| Crystal | Symmetry | Case | Functional | Result |
|---|---|---|---|---|
| Zn₂SSe | P6₃mc | Ga-for-Zn substitution (Ga_Zn) (next to 1 S and 3 Se), 1 in 16 | DFT (r2SCAN) | substitution energy 1.76 eV |
| Zn₃Cd₂HgS₆ | P1 | - | GLLB-SC | directionally averaged hole effective mass (harmonic mean) 0.420 m_0 |